Calculated properties

When (0001)-oriented wurtzite Al₀.₆₇Sc₀.₃₃N between shorted (110)-oriented molybdenum electrodes (8 cation planes thick, ordered alloy with zigzag chains of the rarer cation, bcc Mo strained to fit the film, abrupt single-domain model, with Ta in place of the metal of the electrode's first plane at its top interface, polarized toward the top interface) is calculated with PBEsol on r2SCAN+rVV10 geometries (remark: the same calculation in HSE06 missed its lab check), the electron Schottky barrier height with polarization pointing away from the interface is 0.82 eV, the n-type Schottky barrier with polarisation pointing towards the interface is 1.18 eV, the hole injection barrier at the electrode from which the polarization points away is 2.04 eV and the hole injection barrier at the electrode to which the polarization points is 1.68 eV.
When a Zn atom (neighbours O at 1.85, 1.94, 2.02 and 2.04 Å; nearest metal Zn at 2.84 Å; 2.36 Å from the defect) at an O vacancy (charge +2; the missing O was bonded to 1 In, 1 Ga and 2 Zn; nearest metals Ga at 2.1 Å, Zn at 2.4 Å, In at 2.6 Å, Zn at 2.8 Å and In at 3.1 Å) in amorphous InGaZnO_x (In/Ga/Zn molar ratio 2/1/2) is calculated with HSE06 ΔSCF on r2SCAN geometries (remark: not checked against measurements; a learned potential made the glass; includes a lasting rearrangement of the glass; without the cell's charged background, about 0.2 eV higher per unit of positive charge), the Zn 2p core-level binding energy shift relative to the Zn average in the defect-free film is 0.29 eV.
We ran HISS on oxygen vacancy with incorporated fluorine near the interface between amorphous La₂O₃ and the amorphous SiO₂ beneath it (2.4 Å into the amorphous La2O3 from interface 1) (remark: one site in one model; includes a wider rearrangement of the stack; not checked against measurements) and found that its Eb(F) at constant q = -1 (vs. free F atom, Eb > 0 means bound) is 6.85 eV.
We ran r2SCAN ΔSCF on r2SCAN+rVV10 geometries on a C atom (bonded to 2 H, C and Al; C-C 1.54 Å, C-Al 1.97 Å; one of 2 alike) of intact adsorbed AlEt3 on β-Si₃N₄(0001) slab terminated by 6.0 OH and 6.0 NH per square nanometer of surface (coverage 0.67 per nm²) (remark: not checked against measurements; the surface is metastable, as it has a lower form) and found that its C 1s binding energy minus that of C with bonds to 2 H, C and Al in triethylaluminium vapour is -1.19 eV, its initial-state contribution to the C 1s core-level shift relative to C bonded to 2 H, C and Al in gaseous AlEt3 is -0.33 eV and its screening part of the C 1s shift with respect to C bonded to 2 H, C and Al in gaseous triethylaluminium is -0.86 eV.
We ran PBEsol on r2SCAN geometries on Pd on the vanadium site in V₂N [No. 162] (remark: not checked against measurements) and found that its Pd impurity formation energy, referenced to bulk Pd and bulk V is 2.97 eV.
We ran r2SCAN on r2SCAN+rVV10 geometries on an N atom (bonded to H and 2 C, and to Hf of the surface; donating an H bond to O) of intact adsorbed HNEt2 on hydroxylated m-HfO₂(1̄11) with terminal and bridging OH coverages of 2.3 and 2.3 nm⁻² (coverage 0.76 per nm²) and found that its N Bader charge (ground state) is -1.22 e, its N Bader charge (core-hole state, incl. hole charge) is -1.22 e and its number of electrons gained by the adsorbate on core-hole formation from Bader analysis, which overestimates the charge transfer is 0.19.
We ran HSE06 on r2SCAN geometries on an O atom (bonded to 2 In and 1 Ga; 2.40 Å from the defect) at interstitial H (charge +1; as a hydroxyl; nearest metals In at 2.5 Å, In at 2.6 Å, Ga at 2.9 Å, In at 3.2 Å and In at 3.5 Å) in a-InGaZnO₄ at a low density of 5.53 g/cm³ (remark: such values missed their lab check; a learned potential made the glass) and found that its C_Q(¹⁷O) is 4.64 MHz.
We ran r2SCAN+rVV10 on one He atom in a-CaMgSi₂O₆ (at one cell's bottleneck, in a ring of 2 Ca, 1 Mg, 1 Si and 4 O atoms, centred 1.98 Å from the nearest atom of the undisturbed glass, closest contact He to Ca 2.15 Å) (remark: a learned potential made the glass) and found that its length of the diffusive jump over the energy barrier is 5.0 Å, its maximum net host-atom displacement Δr_max for the jump is 0.1 Å, its saddle-point energy of that single hop relative to its higher-energy endpoint (lower-precision settings) is 0.54 eV and its migration energy Em for that individual jump from its deeper side, computed with coarser settings is 0.57 eV.
When Sn on Al's site at the threading edge (a-type) dislocation in AlN [P63mc] (Burgers vector 1/3⟨11-20⟩, line along [0001], glide plane (1-100), core structure: 4 ring, one defect per 10.0 Å of line) is calculated with HSE06 on r2SCAN geometries (remark: the same calculation in r2SCAN missed its lab check in Si; the clean core has a lower form, which was corrected for; the core shifts or is rebuilt, so it depends on the defects' spacing), the binding energy to the dislocation (positive = attractive) at a Fermi level 0.5 eV above the VBM is 1.51 eV and the binding energy to the dislocation (positive = attractive) at a Fermi level 3.72 eV above the VBM is 3.40 eV.
When the reaction Si-Si + HBr → Si-Br + H-Si of one molecule with one Si-Si bond in amorphous SiOₓ with x = 1.75 (modelled as Si40O70) (at one 2.35 Å bond picked as typical, with the attacked Si bonded to 3 O and 1 Si, and the leaving Si to 3 O and 1 Si at angles of 106°, 109° and 117° to the bond) is calculated with rev-vdW-DF2 on r2SCAN+rVV10 geometries (remark: not checked against measurements; the glass is a bond-switching model), the insertion energy of the intact molecule from the gas phase to a site beside the bond in the empty glass is -0.05 eV.
We ran transition-state theory on RPBE with r2SCAN+rVV10's prefactor on the W monomer at an A step (square microfacet) on Cu(111) (remark: the same calculation in r2SCAN+rVV10 missed its lab check on barriers; the adatom is metastable, as it's lower once it enters or rearranges the surface) and found that its per-path rate constant for interlayer hopping down the step at 25 °C is 0.98 s⁻¹, its per-path rate constant for interlayer hopping down the step at 100 °C is 280 s⁻¹, its per-path rate constant for interlayer hopping down the step at 250 °C is 180000 s⁻¹ and its per-path rate constant for interlayer hopping down the step at 400 °C is 6.4e+06 s⁻¹.
When Au on the Ga site in zinc blende GaAs [No. 216] (in its lowest form at each charge) is calculated with DD-r2SCAN, the P_min (q = -1, EF at VBM), lowest principal value of the elastic dipole tensor Pij (P > 0 for expansion) is -1.7 eV, the elastic dipole tensor, middle principal component, q = -1, EF at VBM, positive if the defect expands the lattice is 3.8 eV and the maximum eigenvalue of the elastic dipole tensor Pij for q = -1 and EF = E_VBM (positive = expansive) is 3.8 eV.